First-principles data

Formula	Case	Functional	Remark	Result
amorphous InGaZnO4 of low density (4.75 g/cm³)	In atom (neighbours O at 2.07, 2.10, 2.17, 2.17 and 2.41 Å; nearest metal Zn at 3.06 Å; 2.32 Å from the defect) at an O vacancy (charge +2; the missing O was bonded to 2 In and 1 Ga; nearest metals Ga at 2.1 Å, In at 2.3 Å, In at 3.2 Å, In at 3.2 Å and Zn at 4.0 Å)	LAK ΔSCF on r²SCAN geometries	not checked against measurements; a learned potential made the glass; includes a lasting rearrangement of the glass; without the cell's charged background, about 0.2 eV higher per unit of positive charge	In 3d XPS binding energy shift vs. the mean over In atoms in the defect-free film 0.47 eV
amorphous indium zinc oxide with an atomic In:Zn ratio of 5:1	In atom (neighbours O at 2.02, 2.14, 2.23 and 2.36 Å; H at 1.75 Å; nearest metal In at 3.16 Å; 1.75 Å from the defect) at an O vacancy with one H 2.1 Å away (charge -1; as H on metal; the missing O was bonded to 3 In; the metals nearest to the vacant site are In at 1.7 Å, In at 1.8 Å, In at 2.2 Å, In at 3.6 Å and In at 3.9 Å)	LAK ΔSCF on r²SCAN geometries	not checked against measurements; a learned potential made the glass; the structure isn't a minimum in HSE06; metals trap two of the electrons, and in HSE06 such forms are almost never as stable as charge +1; without the cell's charged background, about 0.2 eV higher per unit of positive charge	In 3d XPS binding energy shift vs. the mean over In atoms in the defect-free film 0.03 eV
amorphous In2O3	metal with a share of the trapped electrons at an O vacancy holding one H (charge -1; with two electrons trapped on metals)	r²SCAN ΔSCF	not checked against measurements; a learned potential made the glass; without the cell's charged background, about 0.2 eV higher per unit of positive charge; most sites may ionize in a larger cell; some sites aren't minima in HSE06; some sites include a lasting rearrangement of the glass; most sites are probably less stable than at charge +1	In 3d binding energy minus its mean value in the defect-free film (averaged over 17 In sites) -0.31 eV; minimum In 3d core-level binding-energy shift over 17 In sites (relative to the In mean in the defect-free film) -0.73 eV; XPS binding-energy shift of In 3d from the indium average in the defect-free film (highest value among 17 sites where the probed atom is In) 0.10 eV; In 3d core-level shift (CLS) averaged over the 3 sites with 3 O as bonded neighbours and referenced to the mean In binding energy in the defect-free film -0.39 eV; In 3d core-level shift (CLS) averaged over the 8 sites with 4 O as bonded neighbours and referenced to the mean In binding energy in the defect-free film -0.36 eV; In 3d core-level shift (CLS) averaged over the 5 sites with 5 O as bonded neighbours and referenced to the mean In binding energy in the defect-free film -0.22 eV